Computed values

am-InGaZnO4, In atom (bonded to 4 O; 3.28 Å from the defect) at an O vacancy holding one H (charge -1; as H on metal; the missing O was bonded to 2 Ga and 1 Zn; nearest metals Zn at 1.6 Å, Ga at 1.8 Å, Ga at 1.9 Å, Zn at 3.2 Å and In at 3.3 Å) by LAK on r2SCAN geometries (remark: such values missed their lab check, which had only other elements; a learned potential made the glass; it may ionize in a larger cell; metals trap two of the electrons, and in HSE06 such forms are almost never as stable as charge +1) -> quadrupole coupling C_Q of ¹¹⁵In -223 MHz
non-crystalline In–Ga–Zn oxide with [In]:[Ga]:[Zn] = 2:1:1, In atom (bonded to 6 O; 3.97 Å from the defect) at interstitial H (charge +1; as a hydroxyl; nearest metals In at 2.6 Å, Ga at 2.6 Å, In at 2.6 Å, Ga at 2.6 Å and In at 2.9 Å) by LAK on r2SCAN geometries (remark: such values missed their lab check, which had only other elements; a learned potential made the glass; includes a lasting rearrangement of the glass) -> quadrupole coupling C_Q of ¹¹⁵In -206 MHz
amorphous In-Ga oxide (In:Ga = 3:1), In atom (bonded to 6 O; 2.87 Å from the defect) at interstitial H (charge -1; as H on metal; nearest metals Ga at 1.7 Å, In at 1.7 Å, Ga at 2.6 Å, In at 2.9 Å and In at 3.4 Å) by LAK on r2SCAN geometries (remark: such values missed their lab check, which had only other elements; a learned potential made the glass; usually not the lowest form at this charge; includes a lasting rearrangement of the glass; the sign means little, as η is near 1) -> quadrupole coupling C_Q of ¹¹⁵In 130 MHz
am-In2O3, In atom (bonded to 5 O; 3.54 Å from the defect) at interstitial H (charge -1; as a hydroxyl; nearest metals In at 2.6 Å, In at 2.7 Å, In at 2.7 Å, In at 3.2 Å and In at 3.2 Å) by DFT-r2SCAN (remark: such values missed their lab check, which had only other elements; a learned potential made the glass; it may ionize in a larger cell; metals trap two of the electrons, and in HSE06 such forms are almost never as stable as charge +1; includes a lasting rearrangement of the glass) -> quadrupole coupling C_Q of ¹¹⁵In 308 MHz, field-gradient asymmetry η 0.77